First-principles data

PBE0-D3(BJ) on r2SCAN+rVV10 geometries gives the reaction Y-O + HBr → Y-Br + H-O of one molecule with one Y-O bond in non-crystalline Y2O3 (one 2.2 Å bond, chosen for its low-lying saddle point, between the attacked Y (bonded to 6 O) and the leaving O (bonded to 4 Y, at 92°, 113° and 136° to the bond)) (remark: a learned potential made the glass; the molecule falls apart with no barrier) a computed supercell band gap at Γ in the product state of 5.87 eV. PBE0-D3(BJ) on r2SCAN+rVV10 geometries predicts that the reaction Sr-O + H2 → Sr-H + H-O of one molecule with one Sr-O bond in non-crystalline SrTiO3 (at one 2.55 Å bond chosen for a low-lying TS, where the attacked Sr has 8 O neighbors and the leaving O has 2 Ti and 2 Sr, at 99°, 118° and 155° to the bond) (remark: a learned potential made the glass) has a computed HOMO–LUMO gap at Γ of the initial molecule-free cell of 5.65 eV and a computed reactant-state energy gap of the cell at the Gamma point (molecule alongside) of 5.64 eV. PBE0-D3(BJ) on r2SCAN+rVV10 geometries gives the reaction Zn-O + HCl → Zn-Cl + H-O of one molecule with one Zn-O bond in non-crystalline InGaZnO4 (for one 1.98 Å bond taken as typical, with O (coordinated to 3 Zn and 1 In, at 86°, 109° and 114° to the bond) displaced from the attacked Zn (4-fold coordinated by O)) (remark: a learned potential made the glass) a computed HOMO–LUMO gap at Γ of the initial molecule-free cell of 3.24 eV. PBE0-D3(BJ) on r2SCAN+rVV10 geometries predicts that the reaction La-O + NH3 → La-NH2 + H-O of one molecule with one La-O bond in non-crystalline La2O3 (single representative site, r(La–O) = 2.34 Å, 7 O on the attacked La, 4 La on the leaving O, angles to the bond 96°/102°/102°) (remark: a learned potential made the glass; the attacked bond doesn't fully break; a higher saddle may lie on the way) has a computed zone-centre energy gap of the cell at the reaction's saddle point of 5.62 eV.